Calculations on an isolated sheet of PbGeSe₂Te (parallel-stacked bilayer, Se on top of Te) with DFT-LDA (remark: doubtful) yield a WF of 5.95 eV.
With hybrid DFT (HSE06), we obtain for an isolated sheet of carbon (remark: doubtful) a WF of 4.31 eV.
With DFT-LDA, we obtain for a sheet of HfTe2 (two layers, turned 180°, Te over Hf) a WF of 5.02 eV.
With DFT (PBE), we obtain for a sheet of NbOS (two layers, turned 180°, O over Nb) (remark: doubtful) a WF of 6.01 eV.
Calculations on an isolated sheet of HfSTe (bilayer, one layer rotated by 180°, S directly above S) with DFT-LDA (remark: doubtful) yield a WF of 4.92 eV.
With rev-vdW-DF2, we obtain for an isolated sheet of tantalum disulphide (parallel-stacked bilayer, S on top of Ta) a WF of 5.30 eV.
With PBE+D3(BJ), we obtain for a sheet of CuAl2S4 (two layers, parallel, S over S) (remark: doubtful) a WF of 6.61 eV.
Calculations on an isolated sheet of In₂GaSe₄ (bilayer, one layer rotated by 180°, Se directly above Se) with DFT-LDA (remark: doubtful) yield a WF of 4.48 eV.